First-principles data

Compound, Space group, System, Functional, Calculated band gap [eV], experimental value
SrCsBr3, P1, under 2 GPa, HSE06@PBE, 5.5, -
MgSnSTe, R3m, -1% biaxial strain parallel to (0001), HSE06@PBE, 0.4, -
ZrSSe, -, "sheet, -0.8% biaxial strain in its plane", GGA-PBEsol, 0.5, -
CSi3O8, Fmm2, -, r²SCAN, 5.9, -
vacancy-ordered double perovskite Cs2SnCl6, Fm-3m, +1.6% uniaxial strain along [001], LDA, 2.2, "unstrained Cs2SnCl6 (vacancy-ordered double perovskite, Fm-3m): band gap = 3.9 eV"
La2AuCoSb4, P-4m2, +1.5% biaxial strain in the (001) plane, WC, 0.0, -
NbTaO5, Cm, -0.75% biaxial strain parallel to (001), HSE06@PBE, 4.7, -
γ-BeLi2SiO4, -, -, GGA-PBEsol, 5.7, -
cubic double perovskite Sr2CdWO6, Fm-3m, -, GGA-PBE, 3.0, -
Y2SiWO8, I-4, -, HSE06@PBE, 4.7, -
Au4Ru, R-3m, -0.75% biaxial strain parallel to (0001), GGA-PBE, 0.0, -
MoWTe4, P-6m2, under 4.5 GPa, GW (G0W0@PBE), 0.8, -